Simulation summary

When the elementary step CH₃CH(CH₃)OH* → CH₃CH(CH₂)OH* + H* on CO-covered Rh(111) with 9.9 preadsorbed CO per nm² (supercell area of 1.01 nm²) is calculated with RPBE//rev-vdW-DF2 (remark: any barrier to entering the layer is left out), the transition-state energy referenced to the vapour-phase reactant is 2.25 eV.

We ran rev-vdW-DF2 on the dissociation of adsorbed NH₃ into adsorbed NH₂ and H on Mo(110) with 1.7 preadsorbed Cp ligands per nm² (supercell area of 1.75 nm²) (remark: this method missed its lab check on clean surfaces' barriers; any barrier to entering the layer is left out) and found that its transition-state energy referenced to the vapour-phase reactant is -0.16 eV.